Calculated properties

At the time-dependent r²SCAN level, GaAlO3 (space group R3c) shows a main peak of electron energy loss by TDDFT of 25.1 eV.
At the HSE06 level, BaTiSi3O9 (space group P6_3) shows a calculated least direct gap of 5.27 eV.